Computed values

Within SCAN+rVV10, tetragonal Pb<sub>5</sub>S<sub>4</sub>Se(100) (I4/m) (slab thickness = 9.4 Å) is found to have an ionization potential of 4.77 eV.

Within hybrid DFT (HSE06), trigonal Ga<sub>7</sub>AlAs<sub>8</sub> (P3m1) is found to have a computed widest gap near the Fermi level of 1.516 eV and a computed gap between filled and empty levels of 1.516 eV.

Within DFT (r2SCAN), a neutral Sb vacancy (next to 4 In) in rhombohedral In<sub>3</sub>GaPSb<sub>3</sub> (R3m) (32-atom simulation cell) is found to have a density of states within about 0.4 eV of the Fermi level of 0.137 states/eV per atom.

Au substituting for Ru (4-fold site) in MgRu6As4 (P-6m2) (1 in 18) was studied in SevenNet-l3i5 (machine-learned potential), where its substitution energy equals 0.00 eV.

orthorhombic LaFeSi<sub>2</sub>(001) (Cmcm) (slab thickness = 8.0 Å) was studied in HSE12s (remark: doubtful: it includes the strain energy of another functional's geometry), where its surface energy equals -0.14 J/m².

Within PBEsol+D3(BJ), tetragonal MgCdS<sub>2</sub> (P-4m2) is found to have an elastic Debye temperature of 251.0 K.

Within DFT-PBEsol, a (110) surface slab of Ir<sub>4</sub>Rh<sub>4</sub>Ni (≈11-Å-thick layer, indices in the ordered crystal's lattice basis) is found to have a density of states within about 0.2 eV of the Fermi level of 1.292 states/eV per atom.

As substituting for N (6-fold site) in YZn3N3 (P63/mmc) (1 in 18) was studied in DFT-PBEsol, where its computed widest gap near the Fermi level equals 0.492 eV and its computed gap between filled and empty levels equals 0.492 eV.

orthorhombic Sc<sub>6</sub>Zn<sub>5</sub>Si(010) (Cmmm) (slab thickness = 7.0 Å) was studied in DFT (r2SCAN), where its density of states within about 0.2 eV of the Fermi level equals 0.801 states/eV per atom.

The (110) surface of CoPt3 (Pmmm) (4.4 Å film) was studied in DFT (r2SCAN), where its largest spin moment on one atom equals 2.329 μB.

Ga substituting for Ti in B11 TiAu (P4/nmm) (1 in 16) was studied in hybrid DFT (HSE06), where its density of states within about 0.4 eV of the Fermi level equals 0.408 states/eV per atom.

A 2D form of monoclinic TaMoS<sub>3</sub>Te (P2/m) (1L nanosheet) was studied in DFT (LDA), where its density of states within about 0.2 eV of the Fermi level equals 0.562 states/eV per atom.

Neutral interstitial O in argyrodite Li<sub>6</sub>PO<sub>5</sub>Br (52-atom simulation cell) was studied in DFT-PBEsol, where its net spin moment of the cell equals 2 μB and its largest spin moment on one atom equals 1.298 μB.

Within PET-OMAD-S (machine-learned potential), monoclinic Ca<sub>5</sub>As<sub>4</sub>P<sub>4</sub>(010) (C2/m) (slab thickness = 18.1 Å) is found to have a surface energy of 0.57 J/m².

Within N12-SX, monoclinic Cs<sub>2</sub>CdAsH(100) (P2<sub>1</sub>/m) (slab thickness = 7.2 Å) is found to have a computed band gap of 1.28 eV.

A N-for-O substitution (next to 2 Mg and 2 V) in orthorhombic MgV<sub>2</sub>O<sub>4</sub> (Imma) (1 in every 16 substituted) was studied in AM05, where its density of states within about 0.4 eV of the Fermi level equals 0.466 states/eV per atom, its spin polarisation near the Fermi level equals 79.72 %, its net spin moment of the cell equals 14.99 μB and its largest spin moment on one atom equals 2.013 μB.

Within DFT (LDA), trigonal WTi<sub>2</sub>S<sub>6</sub> (P-31m) is found to have a density of states within about 0.4 eV of the Fermi level of 0.605 states/eV per atom and a largest spin moment on one atom of 0.000 μB.

Within PET-OMat-S (machine-learned potential), a Co-for-Cu substitution in rhombohedral Cu<sub>3</sub>NbS<sub>3</sub>Se (R3m) (1 in every 12 substituted) is found to have a substitution energy of 0.62 eV.

A neutral Pt-on-Ni antisite defect in trigonal Fe<sub>2</sub>Co<sub>2</sub>PtNi (P3m1) (36-atom supercell, referenced to the pure elements) was studied in r²SCAN+rVV10, where its formation energy equals -0.01 eV.

A (110) surface slab of CsSnS<sub>3</sub> (thickness ~7 Å, Te replacing the outermost S atoms) was studied in DFT-PBEsol, where its computed band gap equals 1.58 eV.

Within GAM, a neutral As vacancy in trigonal MgAs<sub>2</sub>O<sub>6</sub> (P-31m) (27-atom simulation cell) is found to have a net spin moment of the cell of 5 μB and a largest spin moment on one atom of 0.618 μB.

rhombohedral Sr<sub>3</sub>La<sub>4</sub>O<sub>9</sub> (R3) was studied in DFT (r2SCAN), where its volume equals 18.6 Å³ per atom.

orthorhombic indium monosulfide (Pnnm) was studied in DFT (r2SCAN), where its computed widest gap near the Fermi level equals 1.784 eV and its computed gap between filled and empty levels equals 1.784 eV. In the lab, it shows a band gap of 2.07 eV (orthorhombic, 4.2 K).

hexagonal CrAl<sub>3</sub>(0001) (P6<sub>3</sub>/mmc) (slab thickness = 6.8 Å) was studied in WC (remark: doubtful: it includes the strain energy of another functional's geometry), where its surface energy equals 1.28 J/m².